Computed values

With LDA, we obtain for ScZnAlO4 (#74) (remark: doubtful: it includes the strain energy of another functional's geometry) a formation energy of -3.1 eV per atom. With PBEsol, we obtain for SrScAg2 (#123) a mean Fermi velocity of 3.994 10⁵ m/s, a shear modulus (Hill average) of 23.97 GPa, a Young's modulus (Hill average) of 62.57 GPa, an elastic constant C11 of 74.54 GPa, an elastic constant C12 of 44.10 GPa and an elastic constant C13 of 37.92 GPa. Calculations on TaTiC (#59) (constrained to the ZrTiC lattice) with SCAN+rVV10 yield a density of states within about 0.2 eV of the Fermi level of 0.590 states/eV per atom. Calculations on Zr2ZnGa5 (#65) with r2SCAN yield a density of states within about 0.2 eV of the Fermi level of 0.433 states/eV per atom, a shear modulus (Hill average) of 75.29 GPa, a Young's modulus (Hill average) of 183.1 GPa, a Poisson's ratio (Hill average) of 0.216, a longitudinal speed of sound in a polycrystal of 5.370 km/s and a transverse speed of sound in a polycrystal of 3.233 km/s. Calculations on Ag2TlBSe4 (#82) with r2SCAN yield a density of 6.440 g/cm³, a mean distance to the nearest neighbour of 2.301 Å, a lattice constant a of 5.929 Å, a lattice constant c of 10.96 Å and a mean distance from the Tl site to its 4 nearest neighbours of 2.703 Å. Calculations on Sc2NO (R-3m) with LDA yield a formation energy of -3.0 eV per atom. With r2SCAN, we obtain for MgSn8 (#139) a density of states within about 0.2 eV of the Fermi level of 0.480 states/eV per atom. With AM05, we obtain for SnTi3CGe3 (P3m1) (remark: doubtful: it includes the strain energy of another functional's geometry) a formation energy of 0.4 eV per atom.